* PtSnS₂Te₂ in P3m1, Cl_S center (site 1 of 2), 1 in 8: DFT-LDA (remark: doubtful: it includes the strain energy of another functional's geometry) ΔE_sub -0.54 eV